Computed values

Compound & Space group & Case & Functional & Remark & Result \\
\hline
Sc$_2$ZrN$_3$ & #139 & (0 0 1) surface plane & r2SCAN meta-GGA & - & r2SCAN E$_{ads}$(NH$_3$, molecular) -0.64 eV \\
Y$_8$As$_4$S$_3$ & #12 & (2 0 $\bar{1}$) surface plane & r2SCAN meta-GGA & - & surface energy per unit area 0.75 J m-2 \\
BaCaV$_4$N$_8$ & #162 & - & r2SCAN meta-GGA & - & crystallographic density D$_x$ 4.20 g/cm3; E$_{hull}$ (compound itself excluded from the hull) -16 meV/atom; E$_{coh}$ 5.55 eV/atom \\
ZnAlAsS & R3m & - & HSE06 with spin-orbit coupling where it matters, at 300 K & - & valence-band DOS effective mass m$_d$* from HSE06 0.54 m₀ \\
BiIrSe & #198 & (1 0 0) surface plane & r²SCAN+rVV10 & about 0.3 eV less on a face of like energy & χ (semilocal DFT) 4.17 eV; ionisation energy I at the semilocal level 5.12 eV \\
Pd13Al2 & P-1 & (221) surface & GGA-PBEsol & - & surface energy per unit area 1.65 J m-2 \\
Ba$_8$Sr$_8$Ti$_{15}$SnO$_{48}$ & #44 & (1 0 0) surface plane & r2SCAN meta-GGA & perhaps lowered by a distortion & surface energy per unit area 1.48 J m-2 \\
RbHg(NO$_3$)Br$_2$ & #194 & (0001) surface plane & HSE06, with the vacuum from r²SCAN+rVV10 & - & HSE06-calculated ionization energy (IE) 6.77 eV; E$_{vac}$ − E$_{CBM}$ (HSE06, most stable face) 2.53 eV \\